GFN1-xTB (tight binding) predicts that Ti3SnO8 in #12 ((001) in-plane biaxial strain of -1.2%) has a volume of 9.0 Å³ per atom.
GGA-PBEsol gives IrCuAl4 in #123 a lattice constant a of 4.295 Å, a lattice constant c of 5.415 Å, a density of 6.046 g/cm³ and a mean distance to the nearest neighbour of 2.538 Å.
MACE-MPA-0 (machine-learned potential) predicts that ordered Hg0.5Cd0.5BaO2 in #123 has a volume of 21.4 Å³ per atom.
GGA-PBEsol predicts that ordered Mg0.75Zn0.25S in #12 ((010) in-plane biaxial strain of +1.2%) has a volume of 17.3 Å³ per atom.